We ran r2SCAN+rVV10 on the etch step (*N)2(*NH)GaCl → the surface without it + GaCl(g) (GaCl leaving; once the site has reacted with 1 HCl) on adsorbate-free GaN(10-10) (0.99 nm² cell) (remark: it's only for a move to another site; the saddle covers only part of the step; the saddle may be that of another motion; charges from the smooth valence density) and found that its Bader charge Q_B (reacting Ga, TS) is 1.57 e.